Calculated properties

Compound, System, Theory, Remark, Result
"Cl-doped amorphous Ga-Zn-O (one Cl_O, Ga:Zn = 1:5)", "mean over sites, EF = Ec, versus ½Cl2 and ½O2", r²SCAN, a learned potential made the glass; not checked against measurements, formation energy (charge +1) 1.60 eV
Mo(C2H5)Cl3 on the (110) surface of molybdenum, -, RPBE//rev-vdW-DF2, the same calculation in rev-vdW-DF2 missed its lab check; a bond is so stretched that an adsorbate may be little more than its pieces, "formation energy (against Mo(s), CH4(g), HCl(g) and H2(g)) -1.47 eV"
"N-doped amorphous In-Zn-O (one N_O, In:Zn = 1:5)", "EF = EC, relative to ½N2 and ½O2, O site bonded in the pristine host to Zn at 1.90, 1.91 and 1.92 Å and In at 2.30 Å", HSE06, "a learned potential made the glass; not checked against measurements, and a related check on crystals missed; a single hole may be bound too weakly; one site in one model; may include the glass's own relaxation", formation energy (charge 0) 4.87 eV
Me-amd adsorbed on Ni-terminated δ-Ni2Si(100) (axes b < a < c), "Me-amd: N,N'-dimethylacetamidinate", r2SCAN+rVV10//rev-vdW-DF2, the same calculation in rev-vdW-DF2 missed its lab check, "formation energy (against CH4(g), NH3(g) and H2(g)) 3.30 eV"
N_O defect in a-In-Ga-Zn-O with a cation ratio of In:Ga:Zn = 3:2:1, "nearest neighbors of the original O atom: Ga (1.89 Å), Zn (1.94 Å), In (2.18 Å), In (2.49 Å), EF = EC, vs. ½N2 and ½O2", HSE06 (relaxed in HSE06), "a learned potential made the glass; not checked against measurements, and a related check on crystals missed; one site in one model", formation energy (charge +1) 5.78 eV; formation energy (charge 0) 4.78 eV; formation energy (charge -1) 3.79 eV
Al(CH3CH(CH2)CH3)I adsorbed on Al-terminated γ-TiAl(110), -, optB88-vdW//rev-vdW-DF2, "the same calculation in rev-vdW-DF2 missed its lab check; some starts fell apart, so it may be short-lived", "formation energy (against Al(s), CH4(g), HI(g) and H2(g)) -0.15 eV"
interstitial hydrogen in amorphous indium gallium zinc oxide (In:Ga:Zn = 10:1:1), "mean over 6 sites with 2 In around the hydroxyl's O, Fermi level at the conduction band minimum, against ½H2", HSE06, a learned potential made the glass; not checked against measurements, formation energy (charge +1) -1.40 eV
CCHCHCHCC on the (111) surface of iridium, -, RPBE//rev-vdW-DF2, the same calculation in rev-vdW-DF2 missed its lab check, formation energy (against CH4(g) and H2(g)) 8.01 eV
CH2C(CH)CH2 adsorbed on Ru(0001), -, RPBE//rev-vdW-DF2, the same calculation in rev-vdW-DF2 missed its lab check, formation energy (against CH4(g) and H2(g)) 4.57 eV
cyclo[C(CH2CH3)(SiCl2)CHCHCHCH]* on Si-terminated NiSi2(111), -, optB88-vdW//rev-vdW-DF2, the same calculation in rev-vdW-DF2 missed its lab check, "formation energy (against CH4(g), SiH4(g), HCl(g) and H2(g)) 3.92 eV"
H interstitial near the amorphous Al2O3/amorphous InGa3Zn2O8 interface, "within amorphous Al2O3, 2.4 Å off interface 2, attached to 1 O in charge state q = +1, to 2 Al in charge state q = -1, electron chemical potential at the VBM of a-InGa3Zn2O8, H2 molecules as reference", HISS, one site in one model; not checked against measurements, formation energy (charge +1) -4.18 eV; formation energy (charge 0) 2.41 eV; formation energy (charge -1) 5.28 eV
MoO adsorbed on Mo/Si-terminated tetragonal MoSi2(110), -, optB88-vdW//rev-vdW-DF2, the same calculation in rev-vdW-DF2 missed its lab check, "formation energy (against Mo(s), H2O(g) and H2(g)) 0.54 eV"
Ti(CH3CH(CH3)O)3(CH3C(CH3)O) adsorbed on Si-terminated C54-TiSi2(111), -, rev-vdW-DF2, this method missed its lab check, "formation energy (against Ti(s), CH4(g), H2O(g) and H2(g)) 3.24 eV"
PH2 adsorbed on the Al/Co-terminated CoAl(110) surface, -, optB88-vdW//rev-vdW-DF2, the same calculation in rev-vdW-DF2 missed its lab check, formation energy (against PH3(g) and H2(g)) -1.93 eV
Ni(cyclo[C(CHCH3)CHCHCHCH]) adsorbed on Al/Ni-terminated NiAl(110) precovered with 2.1 I per nm², simulation cell of 0.94 nm² in the surface plane, r2SCAN+rVV10//rev-vdW-DF2, the same calculation in rev-vdW-DF2 missed its lab check on clean surfaces, "formation energy (against Ni(s), CH4(g) and H2(g)) 7.77 eV; change in adsorption energy from the clean surface (positive if weaker) -0.06 eV"
"near-interfacial V_O in an amorphous HfO2/Al2O3 bilayer, both layers amorphous", "5.2 Å into a-HfO2 from interface 2, 4 Hf neighbors (EF = E_VBM of a-HfO2, μ set by O2 molecules)", HISS, one site in one model; a lower structure may be missing; not checked against measurements, formation energy (charge +2) -2.10 eV